Relaxed structures from a DFT study of Co(acac)2 adsorbed on Si-terminated CoSi2(111) precovered with 2.7 acac per nm²

They can include metastable forms and reference structures, such as a clean host or a free molecule. Learned potentials proposed many of the starting structures, and made any amorphous part.

A slab (C20Co48H28O8Si96), relaxed in rev-vdW-DF2 with the first 72 atoms held:
200
Lattice="13.1029 0 0 -6.5515 11.3475 0 0 0 32.5" pbc="T T F"
Si 4.368 0 6
Si 10.919 0 6
Si 1.092 1.891 6
Si 7.643 1.891 6
Si -2.184 3.783 6
Si 4.368 3.783 6
Si 1.092 5.674 6
Si 7.643 5.674 6
Si -2.184 7.565 6
Si 4.368 7.565 6
Si -5.46 9.456 6
Si 1.092 9.456 6
Co 2.184 0 6.772
Co 8.735 0 6.772
Co -1.092 1.891 6.772
Co 5.46 1.891 6.772
Co 2.184 3.783 6.772
Co 8.735 3.783 6.772
Co -1.092 5.674 6.772
Co 5.459 5.674 6.772
Co -4.368 7.565 6.772
Co 2.184 7.565 6.772
Co -1.092 9.456 6.772
Co 5.459 9.456 6.772
Si 0 0 7.544
Si 6.551 0 7.544
Si 3.276 1.891 7.544
Si 9.827 1.891 7.544
Si 0 3.783 7.544
Si 6.551 3.783 7.544
Si -3.276 5.674 7.544
Si 3.276 5.674 7.544
Si 0 7.565 7.544
Si 6.551 7.565 7.544
Si -3.276 9.456 7.544
Si 3.276 9.456 7.544
Si 2.184 0 9.088
Si 8.735 0 9.088
Si -1.092 1.891 9.088
Si 5.46 1.891 9.088
Si 2.184 3.783 9.088
Si 8.735 3.783 9.088
Si -1.092 5.674 9.088
Si 5.459 5.674 9.088
Si -4.368 7.565 9.088
Si 2.184 7.565 9.088
Si -1.092 9.456 9.088
Si 5.459 9.456 9.088
Co 0 0 9.861
Co 6.551 0 9.861
Co 3.276 1.891 9.861
Co 9.827 1.891 9.861
Co 0 3.783 9.861
Co 6.551 3.783 9.861
Co -3.276 5.674 9.861
Co 3.276 5.674 9.861
Co 0 7.565 9.861
Co 6.551 7.565 9.861
Co -3.276 9.456 9.861
Co 3.276 9.456 9.861
Si 4.368 0 10.633
Si 10.919 0 10.633
Si 1.092 1.891 10.633
Si 7.643 1.891 10.633
Si -2.184 3.783 10.633
Si 4.368 3.783 10.633
Si 1.092 5.674 10.633
Si 7.643 5.674 10.633
Si -2.184 7.565 10.633
Si 4.368 7.565 10.633
Si -5.46 9.456 10.633
Si 1.092 9.456 10.633
Si 0.004 0.001 12.173
Si 3.272 1.881 12.18
Si 9.821 1.893 12.174
Si 0.006 3.777 12.179
Si 6.548 3.784 12.173
Si -3.272 5.676 12.174
Si 3.268 5.668 12.173
Si -0.004 7.555 12.18
Si 6.546 7.565 12.173
Si -3.27 9.451 12.18
Si 3.272 9.458 12.173
Si -0.007 11.342 12.174
Co -2.178 3.79 12.941
Co 4.354 3.777 12.942
Co -5.453 9.463 12.945
Co 1.077 9.451 12.94
Co 10.918 0.001 12.96
Co 1.104 1.891 12.954
Co 7.637 1.889 12.962
Co 1.081 5.659 12.95
Co 7.643 5.675 12.962
Co -2.171 7.565 12.956
Co 4.362 7.562 12.963
Co -2.193 11.333 12.951
Si -1.09 1.893 13.622
Si 5.453 1.886 13.624
Si -4.365 7.567 13.625
Si 2.176 7.559 13.621
Si 5.464 9.453 13.646
Si 2.176 0.005 13.716
Si 2.183 3.793 13.717
Si 8.74 3.779 13.655
Si -1.102 5.679 13.719
Si 5.457 5.664 13.651
Si -1.093 9.466 13.721
Si 2.18 11.338 13.653
Si 1.119 1.917 15.273
Si 7.645 1.875 15.317
Si -2.165 3.801 15.263
Si 4.344 3.785 15.264
Si 1.059 5.665 15.271
Si 7.665 5.664 15.319
Si 4.368 7.55 15.32
Si -2.156 7.59 15.275
Si -5.442 9.479 15.27
Si 1.069 9.454 15.261
Si -2.21 11.342 15.271
Si 4.382 11.344 15.318
Co -1.07 1.913 15.863
Co 5.434 1.892 15.867
Co 8.774 3.759 15.922
Co 5.467 5.639 15.917
Co -4.348 7.588 15.868
Co 2.155 7.56 15.862
Co 5.492 9.438 15.909
Co 2.186 11.308 15.92
Co 2.153 0.024 16.038
Co 2.185 3.828 16.042
Co -1.128 5.695 16.046
Co -1.088 9.502 16.048
Si 6.59 0.034 16.718
Si 3.279 1.919 16.655
Si 9.832 1.853 16.674
Si -0.018 3.792 16.66
Si 6.588 3.763 16.673
Si 3.314 5.707 16.713
Si 9.791 5.657 16.716
Si 6.56 7.534 16.669
Si 0.004 7.589 16.658
Si 3.308 9.435 16.669
Si -3.292 9.471 16.657
Si 6.515 11.335 16.711
O 12.582 0.288 18.387
O 6.548 0.667 18.375
O 10.095 1.616 18.384
O 6.653 3.496 18.394
O 9.228 6.032 18.359
O 3.279 6.281 18.387
O 6.72 7.366 18.394
O 3.379 9.106 18.382
H 1.866 1.314 19.02
H 1.187 4.735 19.012
H -1.485 7.082 18.985
H -2.115 10.479 19.004
C 5.669 0.834 19.336
C -0.229 1.143 19.342
C 2.388 6.46 19.337
C -3.574 6.867 19.325
C 10.589 2.205 19.443
H 9.273 3.872 19.447
C 2.626 8.969 19.445
C 5.917 3.342 19.465
H 5.146 5.318 19.531
C 7.232 7.904 19.472
H 1.857 10.948 19.475
H 5.897 9.552 19.584
C -2.17 6.849 19.826
C -1.569 10.959 19.843
C 1.169 1.112 19.86
C 11.906 2.003 19.879
C 5.428 2.099 19.89
C 1.709 5.237 19.854
C 2.134 7.729 19.875
C 8.555 7.703 19.888
H 1.421 0.099 20.217
C 9.641 3.109 20.158
H 2.455 4.51 20.216
C 5.639 4.603 20.214
H -1.894 5.835 20.161
C 6.279 8.754 20.246
H -0.828 10.214 20.179
C 2.335 10.237 20.174
H 8.75 2.538 20.472
H 6.593 5.074 20.51
H 5.4 8.153 20.536
H 3.282 10.712 20.484
H -2.01 7.568 20.641
H 1.335 1.843 20.662
H 0.99 5.464 20.651
H 1.477 7.754 20.746
H -2.27 11.183 20.658
H 4.782 2.119 20.77
H -0.889 2.584 20.75
H -4.241 8.262 20.774
H 10.094 3.592 21.034
H 5.02 4.437 21.105
H 6.736 9.19 21.145
H 1.699 10.082 21.055

A slab (C20Co48H28O8Si96), relaxed in rev-vdW-DF2 with the first 72 atoms held:
200
Lattice="13.1029 0 0 -6.5515 11.3475 0 0 0 32.5" pbc="T T F"
Si 4.368 0 6
Si 10.919 0 6
Si 1.092 1.891 6
Si 7.643 1.891 6
Si -2.184 3.783 6
Si 4.368 3.783 6
Si 1.092 5.674 6
Si 7.643 5.674 6
Si -2.184 7.565 6
Si 4.368 7.565 6
Si -5.46 9.456 6
Si 1.092 9.456 6
Co 2.184 0 6.772
Co 8.735 0 6.772
Co -1.092 1.891 6.772
Co 5.46 1.891 6.772
Co 2.184 3.783 6.772
Co 8.735 3.783 6.772
Co -1.092 5.674 6.772
Co 5.459 5.674 6.772
Co -4.368 7.565 6.772
Co 2.184 7.565 6.772
Co -1.092 9.456 6.772
Co 5.459 9.456 6.772
Si 0 0 7.544
Si 6.551 0 7.544
Si 3.276 1.891 7.544
Si 9.827 1.891 7.544
Si 0 3.783 7.544
Si 6.551 3.783 7.544
Si -3.276 5.674 7.544
Si 3.276 5.674 7.544
Si 0 7.565 7.544
Si 6.551 7.565 7.544
Si -3.276 9.456 7.544
Si 3.276 9.456 7.544
Si 2.184 0 9.088
Si 8.735 0 9.088
Si -1.092 1.891 9.088
Si 5.46 1.891 9.088
Si 2.184 3.783 9.088
Si 8.735 3.783 9.088
Si -1.092 5.674 9.088
Si 5.459 5.674 9.088
Si -4.368 7.565 9.088
Si 2.184 7.565 9.088
Si -1.092 9.456 9.088
Si 5.459 9.456 9.088
Co 0 0 9.861
Co 6.551 0 9.861
Co 3.276 1.891 9.861
Co 9.827 1.891 9.861
Co 0 3.783 9.861
Co 6.551 3.783 9.861
Co -3.276 5.674 9.861
Co 3.276 5.674 9.861
Co 0 7.565 9.861
Co 6.551 7.565 9.861
Co -3.276 9.456 9.861
Co 3.276 9.456 9.861
Si 4.368 0 10.633
Si 10.919 0 10.633
Si 1.092 1.891 10.633
Si 7.643 1.891 10.633
Si -2.184 3.783 10.633
Si 4.368 3.783 10.633
Si 1.092 5.674 10.633
Si 7.643 5.674 10.633
Si -2.184 7.565 10.633
Si 4.368 7.565 10.633
Si -5.46 9.456 10.633
Si 1.092 9.456 10.633
Si 6.555 0.02 12.179
Si 3.269 1.897 12.181
Si 9.82 1.894 12.178
Si -0.021 3.774 12.178
Si 6.55 3.787 12.187
Si 3.276 5.667 12.172
Si 9.823 5.651 12.186
Si 0 7.558 12.164
Si 6.556 7.55 12.181
Si 3.282 9.449 12.176
Si -3.284 9.463 12.181
Si 6.552 11.341 12.178
Co 4.36 0.021 12.946
Co 10.924 0.006 12.912
Co 1.081 1.882 12.938
Co -2.189 7.554 12.922
Co 1.094 9.46 12.948
Co 7.646 1.917 12.953
Co 4.373 3.782 12.955
Co 10.905 3.765 12.97
Co 1.082 5.666 12.967
Co 7.648 5.657 12.957
Co 4.374 7.549 12.962
Co -5.46 9.456 12.952
Si 2.176 3.772 13.638
Si 2.182 7.564 13.628
Si -1.094 9.458 13.597
Si 8.741 0.007 13.681
Si 5.475 1.888 13.727
Si 12.011 1.887 13.745
Si -1.101 5.661 13.69
Si 5.462 5.675 13.723
Si 8.73 7.562 13.685
Si 5.45 9.451 13.698
Si -4.374 11.346 13.716
Si 8.738 3.787 13.788
Si 1.058 1.875 15.248
Si -2.195 7.558 15.223
Si 4.374 11.344 15.184
Si 4.35 0.026 15.268
Si 7.671 1.917 15.273
Si 10.911 3.717 15.302
Si 4.384 3.797 15.263
Si 1.083 5.632 15.321
Si 7.663 5.648 15.268
Si 4.394 7.609 15.306
Si 1.106 9.495 15.301
Si 7.607 9.456 15.262
Co -1.106 9.46 15.832
Co 2.192 3.732 15.883
Co 2.177 7.54 15.872
Co 8.769 0.071 15.968
Co 5.482 1.869 16.04
Co -1.097 5.657 15.967
Co 5.481 5.72 16.036
Co 8.712 7.565 15.976
Co 5.386 9.495 15.973
Co -4.4 11.343 16.036
Co 11.978 1.822 16.09
Co 8.728 3.814 16.136
Si 6.472 3.795 16.628
Si -3.234 5.764 16.615
Si -3.258 9.445 16.587
Si 3.281 1.865 16.66
Si -0.021 3.758 16.722
Si 3.281 5.681 16.671
Si 0.001 7.584 16.655
Si 3.182 9.476 16.711
Si 0.052 11.311 16.734
Si 6.572 7.609 16.815
Si -6.511 11.345 16.819
Si 10.054 1.432 17.225
O 5.852 10.122 17.88
O 9.236 2.923 17.97
O 2.745 5.222 18.295
O 0.291 3.972 18.44
O 0.031 7.938 18.373
C 6.255 8.823 18.45
O 3.149 9.308 18.401
O 0.01 10.8 18.424
H -4.766 9.409 18.733
O 10.349 0.724 18.835
H 7.386 4.605 18.945
H 5.111 3.902 19.01
H 4.607 1.094 19.105
C 8.951 3.177 19.236
H 8.977 5.304 19.155
H -1.713 6.166 19.159
C 3.805 8.465 19.238
H -0.292 1.547 19.299
C 3.084 4.444 19.287
C -0.838 8.084 19.344
C 5.144 8.262 19.267
C 7.494 9.011 19.314
C -0.902 10.611 19.346
C 0.843 3.325 19.438
C 8.323 4.491 19.522
H 2.128 7.209 19.667
H 7.802 8.043 19.742
C 4.5 4.457 19.751
H 4.895 5.482 19.768
C -1.282 9.336 19.788
C 5.056 0.502 19.929
C 2.146 3.579 19.871
C 9.921 1.061 20.008
C -1.309 6.813 19.965
H 5.492 7.566 20.036
C -0.005 2.28 20.078
H 7.266 9.711 20.14
C 9.241 2.264 20.244
C 2.866 7.816 20.212
H 5.855 1.134 20.356
H -0.947 2.726 20.439
H -0.45 6.262 20.384
H 8.129 4.615 20.595
H -2.006 9.317 20.605
H 4.297 0.291 20.692
H 2.494 2.997 20.726
H 4.613 3.978 20.733
H -2.065 6.973 20.744
H 2.295 8.587 20.758
H 0.505 1.769 20.904
H 3.397 7.188 20.94
H 4.573 10.882 20.896
C 10.194 0.082 21.1
H 2.831 10.683 21.112
H 8.959 2.516 21.264
H 10.23 0.568 22.084

A slab (C20Co48H28O8Si96), relaxed in rev-vdW-DF2 with the first 72 atoms held:
200
Lattice="13.1029 0 0 -6.5515 11.3475 0 0 0 32.5" pbc="T T F"
Si 4.368 0 6
Si 10.919 0 6
Si 1.092 1.891 6
Si 7.643 1.891 6
Si -2.184 3.783 6
Si 4.368 3.783 6
Si 1.092 5.674 6
Si 7.643 5.674 6
Si -2.184 7.565 6
Si 4.368 7.565 6
Si -5.46 9.456 6
Si 1.092 9.456 6
Co 2.184 0 6.772
Co 8.735 0 6.772
Co -1.092 1.891 6.772
Co 5.46 1.891 6.772
Co 2.184 3.783 6.772
Co 8.735 3.783 6.772
Co -1.092 5.674 6.772
Co 5.459 5.674 6.772
Co -4.368 7.565 6.772
Co 2.184 7.565 6.772
Co -1.092 9.456 6.772
Co 5.459 9.456 6.772
Si 0 0 7.544
Si 6.551 0 7.544
Si 3.276 1.891 7.544
Si 9.827 1.891 7.544
Si 0 3.783 7.544
Si 6.551 3.783 7.544
Si -3.276 5.674 7.544
Si 3.276 5.674 7.544
Si 0 7.565 7.544
Si 6.551 7.565 7.544
Si -3.276 9.456 7.544
Si 3.276 9.456 7.544
Si 2.184 0 9.088
Si 8.735 0 9.088
Si -1.092 1.891 9.088
Si 5.46 1.891 9.088
Si 2.184 3.783 9.088
Si 8.735 3.783 9.088
Si -1.092 5.674 9.088
Si 5.459 5.674 9.088
Si -4.368 7.565 9.088
Si 2.184 7.565 9.088
Si -1.092 9.456 9.088
Si 5.459 9.456 9.088
Co 0 0 9.861
Co 6.551 0 9.861
Co 3.276 1.891 9.861
Co 9.827 1.891 9.861
Co 0 3.783 9.861
Co 6.551 3.783 9.861
Co -3.276 5.674 9.861
Co 3.276 5.674 9.861
Co 0 7.565 9.861
Co 6.551 7.565 9.861
Co -3.276 9.456 9.861
Co 3.276 9.456 9.861
Si 4.368 0 10.633
Si 10.919 0 10.633
Si 1.092 1.891 10.633
Si 7.643 1.891 10.633
Si -2.184 3.783 10.633
Si 4.368 3.783 10.633
Si 1.092 5.674 10.633
Si 7.643 5.674 10.633
Si -2.184 7.565 10.633
Si 4.368 7.565 10.633
Si -5.46 9.456 10.633
Si 1.092 9.456 10.633
Si 6.543 0.006 12.169
Si 3.272 1.895 12.181
Si 9.819 1.905 12.167
Si 0.001 3.792 12.171
Si 6.545 3.775 12.188
Si 3.263 5.663 12.176
Si 9.826 5.667 12.184
Si -0.007 7.546 12.177
Si 6.556 7.561 12.176
Si -3.279 9.446 12.182
Si 3.274 9.442 12.168
Si -6.536 11.342 12.169
Co 4.361 0.006 12.931
Co 1.103 1.904 12.945
Co 4.355 3.773 12.946
Co 7.65 5.668 12.941
Co -2.195 7.545 12.947
Co 4.369 11.342 12.945
Co 7.639 1.896 12.977
Co -2.184 3.795 12.964
Co 1.087 5.665 12.966
Co 4.362 7.557 12.955
Co 1.087 9.448 12.95
Co -5.449 9.45 12.96
Si -1.087 1.889 13.568
Si 5.457 5.665 13.627
Si -1.101 9.452 13.611
Si 5.458 9.451 13.642
Si 2.183 11.335 13.593
Si 2.175 0.006 13.688
Si 5.448 1.884 13.711
Si 2.179 3.789 13.744
Si 8.74 3.781 13.717
Si -1.083 5.682 13.737
Si 2.182 7.563 13.67
Si 8.723 7.551 13.725
Si 4.33 0.015 15.247
Si 1.104 1.905 15.278
Si 7.599 1.919 15.313
Si 4.326 3.76 15.27
Si -2.182 3.856 15.294
Si 1.085 5.666 15.309
Si 7.651 5.661 15.265
Si -2.216 7.535 15.271
Si 4.368 7.535 15.31
Si 1.047 9.422 15.301
Si 7.658 9.425 15.296
Si 4.365 11.334 15.289
Co -1.111 1.927 15.781
Co -1.16 9.449 15.848
Co 2.152 11.338 15.816
Co 5.464 5.628 15.869
Co 2.174 7.56 15.942
Co 5.469 9.445 15.903
Co 5.42 1.876 16.018
Co 8.734 3.781 16.032
Co 8.703 7.529 16.045
Co -4.385 11.34 15.98
Co 2.167 3.793 16.069
Co -1.069 5.705 16.061
Si 13.081 0.015 16.619
Si 9.845 1.897 16.586
Si -0.023 11.306 16.624
Si 3.241 1.877 16.701
Si 6.532 3.775 16.675
Si -3.268 5.664 16.715
Si 3.289 5.711 16.746
Si 6.494 7.552 16.729
Si -3.292 9.443 16.66
Si 3.285 9.448 16.651
Si -0.021 3.748 16.792
Si 0.009 7.63 16.766
O 9.903 1.136 18.152
O -0.236 0.509 18.287
O 3.333 9.783 18.334
O 0.182 11.05 18.356
O -0.31 3.363 18.483
O 3.649 5.933 18.47
O 6.147 7.398 18.468
O 0.01 8.136 18.488
H -4.47 10.602 18.957
H 5.035 1.554 19.087
H 8.563 6.587 19.063
H 3.067 3.486 19.168
H -1.898 6.539 19.181
C -0.95 8.438 19.338
C -0.719 10.958 19.316
C 0.507 0.596 19.36
C 9.512 1.155 19.392
H 8.363 2.947 19.389
C 4.279 5.216 19.373
C 6.472 6.478 19.354
C 3.031 10.006 19.576
C 0.062 3.046 19.696
C -1.267 9.745 19.732
H 7.214 9.836 19.681
C -5.26 10.74 19.733
C 5.598 5.468 19.771
C 5.414 0.911 19.909
H 10.037 3.164 19.89
C 7.848 6.591 19.913
C 9.174 2.484 19.984
C 3.485 4.112 19.983
C -1.649 7.28 19.965
H 2.118 8.13 19.96
C 0.54 1.791 20.088
C 2.865 11.298 20.101
H 6.289 1.437 20.328
H 0.425 5.066 20.298
H 7.977 7.567 20.411
H 3.826 8.209 20.403
C 2.882 8.78 20.419
H 2.623 4.532 20.524
H 5.987 4.804 20.545
H -2.556 7.584 20.503
H -2.026 9.82 20.512
H 8.092 5.783 20.614
H 4.644 0.798 20.684
H 4.076 3.493 20.669
C -0.06 4.159 20.692
H -0.969 6.778 20.672
H -4.787 10.832 20.72
H -1.125 4.407 20.835
H 8.873 2.406 21.036
H 0.971 1.736 21.09
H 9.143 0.016 21.154
H 2.608 9.016 21.455
H 0.369 3.894 21.667

A slab (C20Co48H28O8Si96), relaxed in rev-vdW-DF2 with the first 72 atoms held:
200
Lattice="13.1029 0 0 -6.5515 11.3475 0 0 0 32.5" pbc="T T F"
Si 4.368 0 6
Si 10.919 0 6
Si 1.092 1.891 6
Si 7.643 1.891 6
Si -2.184 3.783 6
Si 4.368 3.783 6
Si 1.092 5.674 6
Si 7.643 5.674 6
Si -2.184 7.565 6
Si 4.368 7.565 6
Si -5.46 9.456 6
Si 1.092 9.456 6
Co 2.184 0 6.772
Co 8.735 0 6.772
Co -1.092 1.891 6.772
Co 5.46 1.891 6.772
Co 2.184 3.783 6.772
Co 8.735 3.783 6.772
Co -1.092 5.674 6.772
Co 5.459 5.674 6.772
Co -4.368 7.565 6.772
Co 2.184 7.565 6.772
Co -1.092 9.456 6.772
Co 5.459 9.456 6.772
Si 0 0 7.544
Si 6.551 0 7.544
Si 3.276 1.891 7.544
Si 9.827 1.891 7.544
Si 0 3.783 7.544
Si 6.551 3.783 7.544
Si -3.276 5.674 7.544
Si 3.276 5.674 7.544
Si 0 7.565 7.544
Si 6.551 7.565 7.544
Si -3.276 9.456 7.544
Si 3.276 9.456 7.544
Si 2.184 0 9.088
Si 8.735 0 9.088
Si -1.092 1.891 9.088
Si 5.46 1.891 9.088
Si 2.184 3.783 9.088
Si 8.735 3.783 9.088
Si -1.092 5.674 9.088
Si 5.459 5.674 9.088
Si -4.368 7.565 9.088
Si 2.184 7.565 9.088
Si -1.092 9.456 9.088
Si 5.459 9.456 9.088
Co 0 0 9.861
Co 6.551 0 9.861
Co 3.276 1.891 9.861
Co 9.827 1.891 9.861
Co 0 3.783 9.861
Co 6.551 3.783 9.861
Co -3.276 5.674 9.861
Co 3.276 5.674 9.861
Co 0 7.565 9.861
Co 6.551 7.565 9.861
Co -3.276 9.456 9.861
Co 3.276 9.456 9.861
Si 4.368 0 10.633
Si 10.919 0 10.633
Si 1.092 1.891 10.633
Si 7.643 1.891 10.633
Si -2.184 3.783 10.633
Si 4.368 3.783 10.633
Si 1.092 5.674 10.633
Si 7.643 5.674 10.633
Si -2.184 7.565 10.633
Si 4.368 7.565 10.633
Si -5.46 9.456 10.633
Si 1.092 9.456 10.633
Si 3.28 1.884 12.174
Si 9.819 1.891 12.174
Si -0.004 3.785 12.168
Si 6.551 3.78 12.182
Si 3.28 5.671 12.168
Si 9.826 5.672 12.182
Si -0.008 7.565 12.174
Si 6.556 7.558 12.174
Si -3.277 9.454 12.182
Si 3.271 9.459 12.168
Si -6.547 11.345 12.168
Si -0.001 11.345 12.182
Co 7.642 1.889 12.937
Co 7.643 5.671 12.937
Co -2.186 7.564 12.938
Co -2.184 11.345 12.938
Co 10.911 0 12.969
Co 1.096 1.884 12.969
Co -2.186 3.785 12.953
Co 4.372 3.782 12.953
Co 1.084 5.674 12.969
Co 4.372 7.558 12.969
Co -5.456 9.456 12.953
Co 1.089 9.459 12.953
Si -1.094 1.892 13.608
Si 2.186 3.781 13.607
Si 2.182 7.566 13.607
Si 5.461 9.455 13.608
Si 8.729 0.001 13.706
Si 5.453 1.884 13.694
Si 8.732 3.773 13.694
Si -1.099 5.675 13.706
Si 5.464 5.668 13.706
Si 8.729 7.558 13.694
Si -1.095 9.447 13.695
Si -4.363 11.342 13.706
Si 7.646 5.644 15.25
Si 1.109 1.852 15.324
Si 7.617 1.878 15.25
Si 4.381 3.759 15.279
Si 10.892 3.782 15.279
Si 1.05 5.669 15.324
Si 4.385 7.527 15.324
Si -2.211 7.552 15.25
Si -5.447 9.433 15.279
Si 1.066 9.457 15.279
Si -2.182 11.317 15.25
Si 4.326 11.344 15.323
Co 12.017 1.862 15.836
Co 2.156 3.772 15.836
Co 2.189 7.536 15.836
Co 5.431 9.447 15.836
Co 8.709 0.009 16.012
Co 5.447 1.857 15.991
Co 8.712 3.754 15.991
Co -1.119 5.681 16.01
Co 5.48 5.655 16.011
Co 8.722 7.531 15.991
Co -1.115 9.428 15.991
Co -4.347 11.328 16.012
Si 3.285 1.887 16.697
Si 9.82 1.898 16.698
Si -0.041 3.769 16.654
Si 6.541 3.757 16.678
Si 3.285 5.632 16.654
Si 9.81 5.651 16.678
Si -0.008 7.57 16.696
Si 6.561 7.561 16.697
Si -3.286 9.43 16.678
Si 3.235 9.444 16.654
Si -0.017 11.325 16.678
Si 6.561 11.306 16.655
O 10.484 2.116 18.346
O 3.141 2.567 18.346
O 0.65 7.781 18.346
O 6.415 8.241 18.346
O -0.093 3.506 18.377
O 3.083 5.446 18.375
O 3.171 9.171 18.376
O 6.356 11.121 18.376
H 5.455 1.286 18.922
H 8.22 3.484 18.919
H 8.731 6.963 18.921
H -1.616 9.144 18.924
C 3.985 2.733 19.336
C 10.207 2.932 19.335
C 7.259 8.407 19.336
C 0.372 8.594 19.337
C -0.594 3.962 19.5
C 3.732 5.242 19.498
C 2.67 9.632 19.498
C -6.1 10.916 19.5
H 10.434 0.019 19.648
H 1.341 1.488 19.66
H 0.629 5.688 19.665
H 4.622 7.162 19.652
C 4.758 1.538 19.759
C 8.785 3.007 19.757
C 8.034 7.213 19.758
C -1.05 8.665 19.759
H 4.1 0.661 19.87
H 8.354 1.999 19.87
C -1.9 3.722 19.931
C 4.175 3.991 19.931
H 7.377 6.335 19.868
H -1.48 7.656 19.868
C 1.366 9.387 19.933
C 7.446 9.665 19.933
C 0.736 0.807 20.284
C 0.337 4.823 20.288
C 4.02 6.481 20.28
C 3.598 10.504 20.278
H -0.205 1.342 20.497
H 1.269 4.272 20.502
H 3.08 7.016 20.496
H 4.533 9.961 20.492
H 5.339 1.707 20.675
H 8.642 3.597 20.672
H 8.615 7.382 20.674
H -1.195 9.251 20.677
H 4.773 3.994 20.845
H -2.195 4.24 20.846
H -5.061 9.668 20.848
H 1.07 9.906 20.847
H 1.259 0.596 21.226
H -0.108 5.171 21.229
H 4.548 6.272 21.219
H 3.153 10.856 21.218
